First-principles data

formula & space group & measured & functional & result \\
\hline
Sc3AlO6 & R-3 & - & r²SCANh & calculated minimum vertical gap between the valence and conduction bands 6.02 eV; theoretical density 3.92 g/cc; energy above the convex hull of competing phases 0 meV/atom \\
CsCu$_{2}$IBr$_{2}$ & No. 63 & - & hybrid DFT (HSE06) & calculated minimum vertical gap between the valence and conduction bands 3.23 eV \\
Na2C2O4 & P-1 & - & hybrid DFT (HSE06) & calculated minimum vertical gap between the valence and conduction bands 5.49 eV; theoretical density 2.26 g/cc; energy above the convex hull of competing phases 27 meV/atom \\
CaMg$_{2}$F$_{6}$ & No. 162 & - & hybrid DFT (HSE06) & calculated minimum vertical gap between the valence and conduction bands 9.64 eV \\
Pb$_{2}$MnF$_{6}$ & No. 12 & - & DFT (r2SCAN) & calculated minimum vertical gap between the valence and conduction bands 1.70 eV \\
Ag$_{2}$HfS$_{3}$ & No. 15 & - & hybrid DFT (HSE06) & calculated minimum vertical gap between the valence and conduction bands 1.25 eV \\
PbF$_{3}$ & No. 166 & - & hybrid DFT (HSE06) & calculated minimum vertical gap between the valence and conduction bands 5.22 eV \\
NaScP$_{2}$Se$_{6}$ & No. 163 & - & DFT (r2SCAN) & calculated minimum vertical gap between the valence and conduction bands 2.45 eV \\
NaScS$_{2}$ & No. 166 & - & hybrid DFT (HSE06) & calculated minimum vertical gap between the valence and conduction bands 3.68 eV \\
LaYMoO6 & Aea2, no. 41 & - & hybrid DFT (HSE06) & calculated minimum vertical gap between the valence and conduction bands 3.87 eV \\
Ba3PtSe5 & P63/mcm & - & hybrid DFT (HSE06) & calculated minimum vertical gap between the valence and conduction bands 0.69 eV \\
ZrPCl & Pmmn & - & hybrid DFT (HSE06) & calculated minimum vertical gap between the valence and conduction bands 1.21 eV \\
CoCr$_{2}$O$_{7}$ & No. 63 & - & r²SCAN+U & calculated minimum vertical gap between the valence and conduction bands 1.65 eV \\
K$_{2}$PtS$_{2}$ & No. 71 & - & hybrid DFT (HSE06) & calculated minimum vertical gap between the valence and conduction bands 3.06 eV; theoretical density 4.59 g/cc; energy above the convex hull of competing phases -97 meV/atom \\
LiBiO3 & Pccn & optical gap = 1.63 eV (diffuse reflectance) & r²SCANh & calculated minimum vertical gap between the valence and conduction bands 1.54 eV; theoretical density 7.58 g/cc; energy above the convex hull of competing phases 2 meV/atom \\
Ag2ScAlSe4 & I-4, no. 82 & - & hybrid DFT (HSE06) & calculated minimum vertical gap between the valence and conduction bands 2.97 eV \\
CsTl2CrTe3 & P1 & - & DFT (r2SCAN) & calculated minimum vertical gap between the valence and conduction bands 0.49 eV \\
Rb2TiSb2S6 & R-3 & - & hybrid DFT (HSE06) & calculated minimum vertical gap between the valence and conduction bands 1.82 eV \\
LaI$_{3}$ & No. 63 & - & hybrid DFT (HSE06) & calculated minimum vertical gap between the valence and conduction bands 3.01 eV \\
Li$_{2}$SrThO$_{4}$ & No. 26 & - & hybrid DFT (HSE06) & calculated minimum vertical gap between the valence and conduction bands 5.51 eV \\
Na$_{3}$AgS$_{2}$ & No. 72 & - & r²SCANh & calculated minimum vertical gap between the valence and conduction bands 3.57 eV; theoretical density 2.89 g/cc; energy above the convex hull of competing phases -17 meV/atom \\
BaUTiO$_{6}$ & No. 14 & - & r²SCAN+U & calculated minimum vertical gap between the valence and conduction bands 2.56 eV \\
CeHgV$_{2}$O$_{8}$ & No. 119 & - & hybrid DFT (HSE06) & calculated minimum vertical gap between the valence and conduction bands 3.19 eV \\
ZnInTe$_{2}$Br & No. 122 & - & hybrid DFT (HSE06) & calculated minimum vertical gap between the valence and conduction bands 2.14 eV; calculated band gap with SOC 1.87 eV \\
TlCu$_{2}$InSe$_{4}$ & No. 82 & - & hybrid DFT (HSE06) & calculated minimum vertical gap between the valence and conduction bands 0.18 eV \\
RbSnClF$_{2}$ & No. 36 & - & hybrid DFT (HSE06) & calculated minimum vertical gap between the valence and conduction bands 5.08 eV; theoretical density 3.21 g/cc; energy above the convex hull of competing phases 3 meV/atom \\
double perovskite Ba$_{2}$LuTaO$_{6}$ & - & - & hybrid DFT (HSE06) & calculated minimum vertical gap between the valence and conduction bands 5.05 eV \\
Ra$_{2}$MgMoO$_{6}$ & No. 164 & - & r²SCAN+rVV10 & calculated minimum vertical gap between the valence and conduction bands 2.55 eV \\
AuS2At & C2/m & - & hybrid DFT (HSE06) & calculated minimum vertical gap between the valence and conduction bands 1.11 eV \\
K2CaY2Se5 & R3m & - & hybrid DFT (HSE06) & calculated minimum vertical gap between the valence and conduction bands 2.30 eV \\
LiYTe$_{2}$ & No. 164 & - & hybrid DFT (HSE06) & calculated minimum vertical gap between the valence and conduction bands 2.52 eV \\
Cs$_{2}$NaLuCl$_{6}$ & No. 166 & - & hybrid DFT (HSE06) & calculated minimum vertical gap between the valence and conduction bands 6.86 eV \\